DFT results

Task: estimate the r2SCAN result for Ir<sub>2</sub>CeB<sub>2</sub>C (space group I4/mmm).
Answer: maximum atomic magnetic moment μ<sub>max</sub> 0.46 μ_B, saturation magnetisation μ_0M_s 0.00 T, absolute value of the spin polarization at E<sub>F</sub> 0.0 % and energy of the lowest non-ferromagnetic order relative to the ferromagnetic state -9 meV per magnetic atom